Simulation summary

We ran r²SCAN+D4 on monoclinic C$_{10}$H$_{10}$Br$_6$IN$_2$P (space group C2/m) (remark: doubtful) and found that its m$_h$* (harmonic average over directions) is 1.411 mₑ.

When tetragonal K$_5$AgO$_2$Po (space group P4/mmm) is calculated with PET-MAD-S 1.6 (machine-learned potential), the mean atomic volume is 30.2 A^3/atom.

When MnRhCoAl (space group F-43m) is calculated with HSE12s, the calculated E$_g$ is 0.00 eV.

When orthorhombic Ti$_3$Rh$_2$NiGa$_2$Al (space group Amm2) is calculated with SevenNet-0 (machine-learned potential) (remark: without LO-TO splitting), the top zone-centre optical mode is 280 cm-1.

When monoclinic Ba$_3$Cu$_4$Sb$_4$ (space group C2/m) is calculated with r2SCAN meta-GGA, the calculated E$_g$ is 0.00 eV.

When CaSnO3 (space group R-3) (-4.5% biaxial strain in the (0001) plane) is calculated with PBEsol+D3(BJ), the electron band mass is 0.39 mₑ.

When trigonal SnPt$_2$SSe$_5$ (space group P3m1) (+2% equibiaxial strain in (0001)) is calculated with HSE06+D3(BJ), the electronic DOS in a window of about ±0.2 eV centered on the Fermi energy is 0.063 states/eV per atom.

In the lab, UIr3 (Pm-3m) shows a Debye temperature of 293 K (AuCu3 type, polycrystal, calorimetric, low-temperature specific heat). We ran PET-OMat-S (machine-learned potential) on AuCu3-type UIr$_3$ and found that its longitudinal sound velocity v$_l$ (polycrystalline) is 4.635 km s⁻¹, its polycrystalline transverse sound velocity is 2.562 km s⁻¹ and its Debye temperature derived from elastic moduli is 333.3 K.

When stannite-type Cu$_2$ZnSiS$_4$ is calculated with DD-r²SCANH, the threshold energy for strong absorption (10 per micrometer) is 3.754 eV, the reflectance at 589 nm is 19.81 %, the refractive index n (λ = 589 nm) is 2.604, the extinction coefficient κ (λ = 589 nm) is 0.000, the refractive index n (λ = 193 nm) is 2.946 and the extinction coefficient κ (λ = 193 nm) is 1.179.

When Re2SSeTe2 (space group P3m1) is calculated with rev-vdW-DF2, the enthalpy of formation is 0.02 eV per atom.

We ran r2SCAN meta-GGA on GePb4C4Sn (space group I-4) and found that its ρ is 8.772 g/cm3, its avg. NN distance r$_{NN}$ is 2.302 Å, its lattice parameter along the a axis is 8.602 Å, its cell parameter along the c axis is 5.466 Å and its average of the 3 shortest interatomic distances from the Pb site is 2.332 Å.

We ran HSE06 hybrid DFT on Ta4Ti3 (space group P6/mmm) (remark: without LO-TO splitting) and found that its top zone-centre optical mode is 384 cm-1.

When rhombohedral Zr$_2$Mo$_2$CrC$_5$ (space group R3m) is calculated with DFT (PBEsol), the mean atomic volume is 10.7 A^3/atom.

We ran MACE-MPA-0 (machine-learned potential) on monoclinic FeNi$_5$ (space group C2/m) and found that its lowest zone-center optical phonon frequency (negative if imaginary) is 130.1 cm-1.

Measurements on NaH2PO4 (P21/c) find a formation enthalpy of -1536.8 kJ/mol (298 K). We ran r2SCAN meta-GGA on orthorhombic NaH$_2$PO$_4$ (space group Fdd2) and found that its enthalpy of formation is -1.96 eV per atom.

When PbGe4S2Te3 (space group Cm) is calculated with DFT (PBEsol) (remark: doubtful: the gap is so narrow that the bands may be inverted), the electron band mass is 0.10 mₑ.